Relaxed structures from a DFT study of interstitial Mo at the ⟨100⟩ edge dislocation in Mo (Im-3m)

They can include metastable forms and reference structures, such as a clean host or a free molecule. Learned potentials proposed many of the starting structures, and made any amorphous part.

The defect in the perfect supercell (Mo253), relaxed in PBEsol with the first 44 atoms held:
253
Lattice="21.9088 0 0 10.9544 19.9182 0 0 0 8.8525" pbc="T T T"
Mo 9.39 4.426 0
Mo 7.825 6.639 0
Mo 10.954 6.639 0
Mo 6.26 8.853 0
Mo 9.39 8.853 0
Mo 12.519 8.853 0
Mo 17.214 11.066 0
Mo 20.344 11.066 0
Mo 23.474 11.066 0
Mo 21.909 13.279 0
Mo 20.344 15.492 0
Mo 10.954 4.426 2.213
Mo 9.39 6.639 2.213
Mo 12.519 6.639 2.213
Mo 7.825 8.853 2.213
Mo 10.954 8.853 2.213
Mo 14.084 8.853 2.213
Mo 18.779 11.066 2.213
Mo 21.909 11.066 2.213
Mo 25.039 11.066 2.213
Mo 20.344 13.279 2.213
Mo 21.909 15.492 2.213
Mo 9.39 4.426 4.426
Mo 7.825 6.639 4.426
Mo 10.954 6.639 4.426
Mo 6.26 8.853 4.426
Mo 9.39 8.853 4.426
Mo 12.519 8.853 4.426
Mo 17.214 11.066 4.426
Mo 20.344 11.066 4.426
Mo 23.474 11.066 4.426
Mo 21.909 13.279 4.426
Mo 20.344 15.492 4.426
Mo 10.954 4.426 6.639
Mo 9.39 6.639 6.639
Mo 12.519 6.639 6.639
Mo 7.825 8.853 6.639
Mo 10.954 8.853 6.639
Mo 14.084 8.853 6.639
Mo 18.779 11.066 6.639
Mo 21.909 11.066 6.639
Mo 25.039 11.066 6.639
Mo 20.344 13.279 6.639
Mo 21.909 15.492 6.639
Mo 3.244 0.009 0.035
Mo 6.295 0 0.032
Mo 9.397 -0.001 0.005
Mo 4.732 2.244 0.02
Mo 7.838 2.217 0.013
Mo 6.274 4.44 0.009
Mo 3.165 4.497 0.002
Mo 21.895 4.487 -0.001
Mo 4.707 6.663 0.004
Mo 21.907 8.866 0
Mo 25.04 8.863 0.001
Mo 14.085 11.06 0.003
Mo 9.386 13.25 0.001
Mo 12.522 13.26 0.007
Mo 15.653 13.27 0.007
Mo 18.781 13.276 0.004
Mo 14.085 15.472 0.009
Mo 17.22 15.481 0.013
Mo 12.51 17.686 0.005
Mo 15.674 17.681 0.028
Mo 18.789 17.7 0.014
Mo 31.189 17.468 0.065
Mo 0.754 0.284 0.761
Mo 17.152 0 2.148
Mo 7.844 -0.001 2.232
Mo 10.952 0.001 2.211
Mo 14.062 -0.001 2.195
Mo 3.146 2.229 2.234
Mo 6.273 2.223 2.235
Mo 9.393 2.216 2.217
Mo 12.511 2.218 2.206
Mo 15.629 2.225 2.185
Mo 18.766 2.229 2.167
Mo 4.701 4.441 2.219
Mo 7.831 4.433 2.219
Mo 14.077 4.433 2.202
Mo 17.206 4.44 2.193
Mo 20.334 4.461 2.2
Mo 23.483 4.471 2.227
Mo 6.265 6.647 2.218
Mo 15.647 6.645 2.204
Mo 18.773 6.654 2.202
Mo 21.909 6.663 2.215
Mo 25.045 6.661 2.219
Mo 17.212 8.859 2.208
Mo 20.341 8.861 2.212
Mo 23.473 8.865 2.212
Mo 26.605 8.859 2.215
Mo 6.257 11.056 2.212
Mo 9.39 11.054 2.213
Mo 12.521 11.056 2.216
Mo 15.65 11.062 2.215
Mo 7.817 13.255 2.214
Mo 10.958 13.255 2.213
Mo 14.088 13.267 2.22
Mo 17.218 13.273 2.22
Mo 23.469 13.276 2.211
Mo 26.593 13.268 2.207
Mo 9.38 15.434 2.233
Mo 12.518 15.476 2.221
Mo 15.659 15.468 2.226
Mo 18.784 15.486 2.22
Mo 25.026 15.483 2.205
Mo 28.148 15.463 2.205
Mo 14.149 17.636 2.239
Mo 10.953 17.681 2.201
Mo 17.24 17.694 2.235
Mo 20.351 17.702 2.217
Mo 23.465 17.701 2.206
Mo 26.572 17.69 2.189
Mo 29.681 17.667 2.198
Mo 31.276 19.913 2.154
Mo 21.913 2.307 2.262
Mo 15.709 19.916 2.263
Mo 12.811 19.836 2.718
Mo 29.585 19.912 4.226
Mo 9.399 0 4.432
Mo 12.507 0 4.418
Mo 15.606 0 4.394
Mo 21.906 0 4.426
Mo 4.73 2.244 4.449
Mo 7.839 2.219 4.437
Mo 10.956 2.215 4.425
Mo 14.071 2.221 4.409
Mo 17.18 2.243 4.386
Mo 20.328 2.272 4.385
Mo 3.14 4.445 4.432
Mo 6.271 4.441 4.432
Mo 12.514 4.431 4.422
Mo 15.639 4.439 4.412
Mo 18.768 4.45 4.406
Mo 21.91 4.457 4.439
Mo 14.08 6.643 4.42
Mo 4.699 6.653 4.429
Mo 17.208 6.651 4.415
Mo 20.34 6.654 4.421
Mo 23.478 6.665 4.423
Mo 15.648 8.855 4.422
Mo 18.776 8.859 4.422
Mo 21.906 8.865 4.426
Mo 25.038 8.863 4.427
Mo 7.824 11.055 4.424
Mo 10.956 11.053 4.426
Mo 14.085 11.06 4.428
Mo 26.602 11.065 4.424
Mo 9.383 13.253 4.427
Mo 12.521 13.265 4.43
Mo 15.653 13.268 4.436
Mo 18.782 13.276 4.431
Mo 25.032 13.274 4.421
Mo 28.161 13.264 4.421
Mo 10.95 15.461 4.412
Mo 14.092 15.469 4.444
Mo 17.221 15.48 4.438
Mo 23.467 15.487 4.423
Mo 26.588 15.476 4.417
Mo 29.719 15.473 4.418
Mo 18.788 17.698 4.441
Mo 21.905 17.703 4.425
Mo 25.02 17.697 4.412
Mo 28.129 17.674 4.401
Mo 31.277 17.668 4.374
Mo 6.3 0 4.456
Mo 1.582 2.25 4.477
Mo 12.532 17.647 4.465
Mo 15.68 17.675 4.464
Mo 3.277 0.007 4.629
Mo 20.051 0.081 6.14
Mo 10.954 -0.001 6.639
Mo 14.061 0 6.618
Mo 17.15 0.002 6.587
Mo 9.396 2.216 6.644
Mo 12.509 2.217 6.632
Mo 15.62 2.224 6.615
Mo 21.906 2.238 6.649
Mo 18.711 2.282 6.61
Mo 7.833 4.433 6.643
Mo 14.077 4.433 6.629
Mo 20.342 4.443 6.629
Mo 4.712 4.454 6.644
Mo 17.202 4.45 6.624
Mo 23.48 4.484 6.617
Mo 6.267 6.649 6.641
Mo 15.644 6.646 6.63
Mo 18.773 6.652 6.631
Mo 21.903 6.663 6.637
Mo 25.044 6.663 6.636
Mo 17.212 8.858 6.635
Mo 20.341 8.863 6.635
Mo 23.472 8.864 6.638
Mo 26.605 8.861 6.638
Mo 6.257 11.058 6.636
Mo 9.389 11.054 6.639
Mo 12.521 11.058 6.64
Mo 15.65 11.061 6.642
Mo 7.815 13.257 6.631
Mo 10.952 13.256 6.636
Mo 14.088 13.265 6.648
Mo 17.215 13.274 6.646
Mo 23.469 13.277 6.637
Mo 26.595 13.271 6.631
Mo 9.377 15.447 6.624
Mo 18.784 15.485 6.648
Mo 25.029 15.483 6.63
Mo 28.158 15.476 6.631
Mo 10.947 17.612 6.589
Mo 20.349 17.701 6.644
Mo 23.467 17.701 6.632
Mo 26.586 17.694 6.615
Mo 29.712 17.688 6.616
Mo 1.582 0.006 6.698
Mo 4.754 0 6.703
Mo 7.844 0.001 6.655
Mo 6.287 2.227 6.66
Mo 3.178 2.251 6.653
Mo 12.526 15.457 6.651
Mo 15.655 15.479 6.657
Mo 14.094 17.689 6.684
Mo 17.231 17.693 6.665
Mo 32.112 19.634 8.097
Mo 12.509 0.001 8.845
Mo 15.611 -0.001 8.819
Mo 14.071 2.219 8.835
Mo 17.186 2.237 8.822
Mo 20.35 2.231 8.845
Mo 1.669 2.449 8.784
Mo 12.514 4.43 8.848
Mo 15.641 4.438 8.837
Mo 18.775 4.446 8.841
Mo 14.081 6.644 8.847
Mo 17.209 6.649 8.844
Mo 20.339 6.659 8.843
Mo 23.474 6.668 8.85
Mo 18.776 8.859 8.849
Mo 26.601 11.063 8.849
Mo 25.031 13.274 8.848
Mo 28.152 13.255 8.846
Mo 29.694 15.421 8.848
Mo 23.466 15.488 8.848
Mo 26.584 15.476 8.84
Mo 25.022 17.699 8.836
Mo 28.127 17.674 8.83
Mo 29.616 19.909 8.815
Mo 10.955 2.215 8.852
Mo 15.648 8.854 8.851
Mo 7.822 11.055 8.85
Mo 10.955 11.053 8.851
Mo 10.965 15.431 8.851
Mo 21.906 17.703 8.851

The defect in the perfect supercell (Mo253), relaxed in PBEsol with the first 44 atoms held:
253
Lattice="21.9088 0 0 10.9544 19.9182 0 0 0 8.8525" pbc="T T T"
Mo 9.39 4.426 0
Mo 7.825 6.639 0
Mo 10.954 6.639 0
Mo 6.26 8.853 0
Mo 9.39 8.853 0
Mo 12.519 8.853 0
Mo 17.214 11.066 0
Mo 20.344 11.066 0
Mo 23.474 11.066 0
Mo 18.779 13.279 0
Mo 21.909 13.279 0
Mo 20.344 15.492 0
Mo 9.39 2.213 2.213
Mo 9.39 6.639 2.213
Mo 7.825 8.853 2.213
Mo 10.954 8.853 2.213
Mo 14.084 8.853 2.213
Mo 18.779 11.066 2.213
Mo 21.909 11.066 2.213
Mo 25.039 11.066 2.213
Mo 20.344 13.279 2.213
Mo 20.344 17.705 2.213
Mo 9.39 4.426 4.426
Mo 7.825 6.639 4.426
Mo 10.954 6.639 4.426
Mo 6.26 8.853 4.426
Mo 9.39 8.853 4.426
Mo 12.519 8.853 4.426
Mo 17.214 11.066 4.426
Mo 20.344 11.066 4.426
Mo 23.474 11.066 4.426
Mo 18.779 13.279 4.426
Mo 21.909 13.279 4.426
Mo 20.344 15.492 4.426
Mo 9.39 2.213 6.639
Mo 9.39 6.639 6.639
Mo 7.825 8.853 6.639
Mo 10.954 8.853 6.639
Mo 14.084 8.853 6.639
Mo 18.779 11.066 6.639
Mo 21.909 11.066 6.639
Mo 25.039 11.066 6.639
Mo 20.344 13.279 6.639
Mo 20.344 17.705 6.639
Mo 6.281 0.001 0.02
Mo 4.726 2.227 0.025
Mo 7.835 2.216 0.007
Mo 1.638 2.287 0.037
Mo 6.268 4.434 0.01
Mo 21.908 4.446 0.015
Mo 3.143 4.452 0.015
Mo 18.77 4.485 0.027
Mo 4.7 6.647 0.011
Mo 17.209 6.662 0.004
Mo 20.35 6.663 0.003
Mo 23.479 6.653 0.01
Mo 15.646 8.86 0
Mo 18.778 8.864 0.002
Mo 21.911 8.864 0.005
Mo 25.041 8.858 0.005
Mo 14.087 11.059 0.003
Mo 9.391 13.259 0.002
Mo 12.527 13.257 0.006
Mo 15.656 13.273 0.006
Mo 10.97 15.447 0.008
Mo 14.091 15.478 0.007
Mo 17.221 15.485 0.008
Mo 31.297 17.605 0.043
Mo 12.535 17.69 0.017
Mo 15.664 17.696 0.023
Mo 18.783 17.703 0.005
Mo 3.195 0.005 0.052
Mo 0.303 0.098 0.494
Mo 17.066 -0.001 2.009
Mo 4.738 0.004 2.245
Mo 7.835 0 2.221
Mo 10.944 0 2.205
Mo 20.345 0 2.21
Mo 6.274 2.222 2.232
Mo 12.505 2.22 2.201
Mo 15.614 2.243 2.193
Mo 18.762 2.245 2.169
Mo 4.706 4.441 2.228
Mo 7.829 4.431 2.217
Mo 10.95 4.429 2.211
Mo 14.072 4.44 2.204
Mo 17.203 4.443 2.209
Mo 20.339 4.458 2.201
Mo 23.483 4.453 2.236
Mo 6.264 6.644 2.219
Mo 12.514 6.644 2.209
Mo 15.643 6.651 2.21
Mo 18.773 6.665 2.218
Mo 21.913 6.658 2.22
Mo 25.045 6.653 2.227
Mo 17.213 8.864 2.212
Mo 20.345 8.865 2.216
Mo 23.476 8.86 2.216
Mo 26.605 8.855 2.215
Mo 6.259 11.06 2.21
Mo 9.389 11.054 2.21
Mo 12.521 11.054 2.215
Mo 15.65 11.065 2.214
Mo 7.822 13.262 2.206
Mo 10.961 13.254 2.208
Mo 14.091 13.267 2.216
Mo 17.219 13.275 2.216
Mo 23.47 13.275 2.207
Mo 26.598 13.267 2.2
Mo 9.395 15.461 2.225
Mo 12.531 15.476 2.217
Mo 15.662 15.479 2.222
Mo 18.784 15.489 2.215
Mo 21.905 15.487 2.209
Mo 25.028 15.478 2.199
Mo 28.16 15.466 2.19
Mo 29.715 17.643 2.166
Mo 14.12 17.676 2.233
Mo 17.229 17.699 2.225
Mo 23.46 17.697 2.195
Mo 26.567 17.673 2.167
Mo 24.996 19.915 2.182
Mo 3.167 2.246 2.259
Mo 21.928 2.275 2.26
Mo 10.973 17.675 2.256
Mo 1.714 0.001 2.416
Mo 29.435 19.823 3.927
Mo 6.28 0 4.445
Mo 9.391 0.001 4.427
Mo 12.499 -0.001 4.406
Mo 7.833 2.218 4.433
Mo 10.951 2.216 4.42
Mo 14.07 2.223 4.403
Mo 17.2 2.228 4.409
Mo 20.346 2.312 4.382
Mo 6.268 4.435 4.437
Mo 12.513 4.433 4.418
Mo 15.643 4.441 4.419
Mo 18.764 4.471 4.418
Mo 21.916 4.462 4.444
Mo 4.698 6.646 4.435
Mo 14.078 6.646 4.42
Mo 17.207 6.662 4.42
Mo 20.344 6.66 4.425
Mo 23.48 6.657 4.438
Mo 15.647 8.859 4.423
Mo 18.778 8.865 4.428
Mo 21.91 8.862 4.43
Mo 25.039 8.859 4.432
Mo 7.823 11.056 4.421
Mo 10.956 11.055 4.424
Mo 14.088 11.058 4.427
Mo 26.602 11.061 4.423
Mo 9.385 13.256 4.423
Mo 12.525 13.257 4.423
Mo 15.655 13.269 4.431
Mo 25.034 13.273 4.416
Mo 28.164 13.266 4.416
Mo 10.964 15.435 4.399
Mo 14.102 15.466 4.432
Mo 17.224 15.485 4.433
Mo 23.466 15.484 4.417
Mo 26.591 15.467 4.411
Mo 29.735 15.474 4.411
Mo 28.097 17.633 4.389
Mo 12.569 17.67 4.438
Mo 15.677 17.693 4.448
Mo 18.785 17.702 4.432
Mo 21.899 17.702 4.419
Mo 25.008 17.692 4.401
Mo 31.297 17.682 4.429
Mo 26.54 19.914 4.373
Mo 0.023 -0.002 4.486
Mo 3.19 0 4.492
Mo 1.579 2.233 4.476
Mo 4.715 2.227 4.457
Mo 3.139 4.442 4.45
Mo 19.599 0.288 5.871
Mo 7.833 0.001 6.646
Mo 10.946 -0.001 6.633
Mo 14.048 0.001 6.605
Mo 17.1 0.004 6.599
Mo 12.505 2.219 6.625
Mo 15.613 2.243 6.618
Mo 7.829 4.429 6.644
Mo 10.949 4.429 6.635
Mo 14.069 4.44 6.63
Mo 17.18 4.496 6.638
Mo 20.354 4.487 6.646
Mo 6.263 6.644 6.644
Mo 12.514 6.644 6.636
Mo 15.636 6.661 6.633
Mo 18.776 6.669 6.642
Mo 21.915 6.66 6.649
Mo 17.212 8.863 6.64
Mo 20.346 8.865 6.641
Mo 23.475 8.859 6.645
Mo 26.604 8.854 6.641
Mo 6.26 11.06 6.634
Mo 9.388 11.054 6.638
Mo 12.523 11.055 6.639
Mo 15.652 11.063 6.64
Mo 10.958 13.249 6.636
Mo 7.82 13.259 6.63
Mo 14.098 13.257 6.646
Mo 17.22 13.275 6.643
Mo 23.471 13.275 6.635
Mo 26.599 13.269 6.629
Mo 9.38 15.432 6.632
Mo 12.554 15.423 6.64
Mo 15.665 15.479 6.649
Mo 18.785 15.489 6.643
Mo 21.905 15.489 6.635
Mo 25.03 15.479 6.623
Mo 28.166 15.472 6.625
Mo 11.054 17.472 6.565
Mo 23.461 17.699 6.622
Mo 26.576 17.682 6.607
Mo 29.737 17.689 6.624
Mo 4.732 0 6.674
Mo 3.157 2.236 6.672
Mo 6.273 2.22 6.657
Mo 21.906 2.229 6.655
Mo 18.68 2.448 6.715
Mo 4.704 4.44 6.656
Mo 23.477 4.447 6.654
Mo 25.044 6.651 6.65
Mo 14.121 17.677 6.661
Mo 17.229 17.7 6.654
Mo 12.632 19.914 6.68
Mo 32.039 19.63 7.409
Mo 12.499 0 8.834
Mo 15.589 0.001 8.787
Mo 18.754 0.003 8.792
Mo 10.949 2.216 8.847
Mo 14.057 2.226 8.831
Mo 17.164 2.249 8.841
Mo 20.346 2.237 8.85
Mo 12.51 4.434 8.846
Mo 15.631 4.453 8.847
Mo 14.078 6.649 8.848
Mo 7.825 11.057 8.849
Mo 26.604 11.061 8.848
Mo 25.036 13.274 8.845
Mo 28.163 13.262 8.842
Mo 23.466 15.484 8.841
Mo 26.595 15.477 8.829
Mo 29.727 15.457 8.835
Mo 21.901 17.701 8.846
Mo 25.019 17.692 8.822
Mo 28.155 17.686 8.803
Mo 9.389 -0.001 8.851
Mo 10.956 11.053 8.851
